Simulation summary

According to PBEsol on rescaled r²SCAN geometries, the B interstitial (B_i) in AlNTi2 (P63/mmc) (most stable site, B next to 3 Al and 6 Ti, B taken from B2H6 with release of H2) (remark: not checked against measurements) has a heat of solution without zero-point correction of 1.06 eV and a ZPE-corrected solution energy (ZPE from r2SCAN) of 0.71 eV.
At the RPBE on r²SCAN geometries level, Sc on Ti's site in TiB2 (P6/mmm) (remark: not checked against measurements; may not be converged with the cell's size) shows a Sc impurity formation energy, referenced to bulk Sc and bulk Ti of 0.63 eV.
According to optB86b-vdW on r²SCAN geometries, the Rh interstitial (Rh_i) in Ni3Si (Pm-3m) (remark: not checked against measurements; it pushes an atom of Ni off its site) has a solution energy of Rh relative to bulk Rh of 3.41 eV.
According to PBEsol on r²SCAN geometries, a substitutional Os impurity (OsRu) in Ru (P63/mmc) (remark: not checked against measurements) has a solution energy of Os relative to bulk Os of -0.03 eV.
According to PBEsol on r²SCAN geometries, Cr on Ti's site in TiSi (Pnma) (remark: not checked against measurements) has a Cr impurity formation energy, referenced to bulk Cr and bulk Ti of 1.85 eV.
According to DFT-r2SCAN, Ru on the Ir site (RuIr) in IrSi (Pnma) (rich limits set by the pure elements or spontaneous vacancies, ignoring other compounds) (remark: not checked against measurements) has a solution energy of Ru under Ir-rich conditions, relative to bulk Ru of 0.39 eV and a solution energy of Ru under Si-rich conditions, relative to bulk Ru of -1.08 eV.
According to RPBE on r²SCAN geometries, the Rh interstitial (Rh_i) in Si3Ti5 (P63/mcm) (remark: not checked against measurements) has a solution energy of Rh relative to bulk Rh of 0.34 eV.
At the optB86b-vdW on r²SCAN geometries level, Ca on Al's site in Ru2Al3 (I4/mmm) (the lowest of the inequivalent sites) (remark: not checked against measurements) shows a Ca impurity formation energy, referenced to bulk Ca and bulk Al of 2.59 eV.
According to DFT-r2SCAN, an extra Ga atom in amorphous W4N (relaxed from the largest voids, mean over sites) (remark: not checked against measurements; a learned potential made the glass; the glass settled further at some sites) has a solution energy relative to bulk Ga of 0.75 eV.
At the DFT-r2SCAN level, Au on C's site in Ta2C (P-3m1) (rich limits set by the pure elements or spontaneous vacancies, ignoring other compounds) (remark: not checked against measurements) shows a solution energy of Au under Ta-rich conditions, relative to bulk Au of 6.24 eV and a solution energy of Au under C-rich conditions, relative to bulk Au of 8.43 eV.
At the RPBE on r²SCAN geometries level, Ti on the vanadium site (Ti_V) in NV (P-6m2) (remark: not checked against measurements) shows a Ti impurity formation energy, referenced to bulk Ti and bulk V of -0.24 eV.
At the RPBE on r²SCAN geometries level, Nb on the Ta site (NbTa) in Si2Ta (P6222) (remark: not checked against measurements) shows a Nb impurity formation energy, referenced to bulk Nb and bulk Ta of -0.26 eV.
At the r²SCAN+rVV10 on rescaled r²SCAN geometries level, the V_Si–C complex in NbSi2 (P6222) (C next to 3 Si, including the vacancy's formation, C taken from CH4 with release of H2, removed Si referred to the pure element) (remark: not checked against measurements) shows a heat of solution without zero-point correction of 4.68 eV and a ZPE-corrected solution energy (ZPE from r2SCAN) of 4.11 eV.
According to r²SCAN+rVV10 on rescaled r²SCAN geometries, the V_B–Cl complex in B2Ta (P6/mmm) (Cl next to 1 B, including the vacancy's formation, Cl taken from HCl with release of H2, removed B referred to the pure element) (remark: not checked against measurements; the real crystal is probably full of vacancies, unlike this ideal one) has a heat of solution without zero-point correction of 8.98 eV and a ZPE-corrected solution energy (ZPE from r2SCAN) of 8.99 eV.
According to optB86b-vdW on r²SCAN geometries, the Cr interstitial (Cr_i) in RhSi (Pnma) (remark: not checked against measurements) has a solution energy of Cr relative to bulk Cr of 3.13 eV.
According to RPBE on r²SCAN geometries, the Si interstitial (Si_i) in N3Ta4 (I4/mmm) (vacancy-ordered rock-salt structure) (remark: not checked against measurements) has a solution energy of Si relative to bulk Si of 3.63 eV.
At the RPBE on r²SCAN geometries level, W on the Ni site (WNi) in Ni2Si (Pnma) (the lowest of the inequivalent sites, rich limits set by the pure elements or spontaneous vacancies, ignoring other compounds) (remark: not checked against measurements) shows a solution energy of W under Ni-rich conditions, relative to bulk W of 1.36 eV and a solution energy of W under Si-rich conditions, relative to bulk W of 0.59 eV.
At the RPBE on r²SCAN geometries level, Rh on the Ti site (RhTi) in N2TaTi (I41/amd) (an ordered alloy) (remark: not checked against measurements) shows a Rh impurity formation energy, referenced to bulk Rh and bulk Ti of 4.27 eV.
According to r²SCAN on r²SCAN+rVV10 geometries, one triplet O2 molecule in Y2O3 with an amorphous structure (at one cell's lowest site, centred 1.03 Å from the nearest atom of the undisturbed glass, closest contact O to Y 2.47 Å) (remark: not checked against measurements; a learned potential made the glass; bonds of the glass change; the search can miss sites where the gas takes an electron or reacts; the gas is partly an ion, which semilocal DFT favours; some of the gas's spin passes to the glass; another electronic state may be lower) has an E_sol (vs. free gas, < 0 if bound) of 0.27 eV.
At the DFT-r2SCAN level, K on the Zr site (KZr) in B2Zr (P6/mmm) (remark: not checked against measurements; may not be converged with the cell's size) shows a K impurity formation energy, referenced to bulk K and bulk Zr of 7.23 eV.
According to DFT-r2SCAN, Ga on Al's site in OsAl (Pm-3m) (remark: not checked against measurements) has a Ga impurity formation energy, referenced to bulk Ga and bulk Al of 0.99 eV.
According to RPBE on r²SCAN geometries, Ge on the Ta site (GeTa) in N5Ta4 (I4/m) (rich limits set by the pure elements or spontaneous vacancies, ignoring other compounds) (remark: not checked against measurements) has a solution energy of Ge under Ta-rich conditions, relative to bulk Ge of 4.44 eV and a solution energy of Ge under N-rich conditions, relative to bulk Ge of 2.67 eV.
According to rev-vdW-DF2 on r²SCAN+rVV10 geometries, one triplet O2 molecule in GeS2 with an amorphous structure (at one cell's lowest site, centred 2.77 Å from the nearest atom of the undisturbed glass, closest contact O to S 3.29 Å) (remark: not checked against measurements; a learned potential made the glass; the search can miss sites where the gas takes an electron or reacts) has an E_sol (vs. free gas, < 0 if bound) of -0.22 eV.
At the DFT-r2SCAN level, Ta on the W site (TaW) in NW (Pm-3m) (remark: not checked against measurements) shows a Ta impurity formation energy, referenced to bulk Ta and bulk W of -1.09 eV.
At the optB86b-vdW on r²SCAN geometries level, Re on the Ir site (ReIr) in IrO2 (P42/mnm) (remark: not checked against measurements) shows a Re impurity formation energy, referenced to bulk Re and bulk Ir of -1.74 eV.
According to PBEsol on r²SCAN geometries, Os on the vanadium site (Os_V) in NV2 (P-31m) (rich limits set by the pure elements or spontaneous vacancies, ignoring other compounds) (remark: not checked against measurements) has a solution energy of Os under V-rich conditions, relative to bulk Os of 2.46 eV and a solution energy of Os under N-rich conditions, relative to bulk Os of 0.78 eV.
According to DFT-r2SCAN, the V_Al–B complex in AlMo3 (Pm-3n) (B next to 12 Mo, including the vacancy's formation, B taken from B2H6 with release of H2, removed Al referred to the pure element) (remark: not checked against measurements) has a heat of solution without zero-point correction of 1.99 eV and a ZPE-corrected solution energy of 1.59 eV.
At the DD-PBE0 on r²SCAN geometries level, an additional yttrium atom in an amorphous SiOCN matrix containing 11% hydrogen (charge 0, mean over cells' lowest sites) (remark: not checked against measurements; the glass is a bond-switching model; charge or spin leaves the guest in some cells) shows a solution energy relative to an isolated Y atom of -4.02 eV.
According to optB86b-vdW on r²SCAN geometries, Fe on the Ti site (FeTi) in Si2Ti (Cmcm) (rich limits set by the pure elements or spontaneous vacancies, ignoring other compounds) (remark: not checked against measurements) has a solution energy of Fe under Ti-rich conditions, relative to bulk Fe of 2.47 eV and a solution energy of Fe under Si-rich conditions, relative to bulk Fe of 0.78 eV.
At the DFT-r2SCAN level, the V_C–O complex in CNTi2 (I41/amd) (O next to 6 Ti, one N atom moved from its own site to a site of C, including the vacancy's formation, O taken from O2 gas, removed C referred to the pure element) (remark: not checked against measurements) shows a heat of solution without zero-point correction of -3.67 eV and a ZPE-corrected solution energy of -3.65 eV.
According to DFT-r2SCAN, an excess Mg atom in non-crystalline ZrB2 (relaxed from the largest voids, mean over sites) (remark: not checked against measurements; a learned potential made the glass) has a solution energy relative to bulk Mg of 1.21 eV.
At the RPBE on rescaled r²SCAN geometries level, Br trapped at a vacancy of Al in Al3Sc (Pm-3m) (Br next to 4 Sc and 8 Al, including the vacancy's formation, Br taken from HBr with release of H2, removed Al referred to the pure element) (remark: not checked against measurements) shows a heat of solution without zero-point correction of 2.61 eV and a ZPE-corrected solution energy (ZPE from r2SCAN) of 2.60 eV.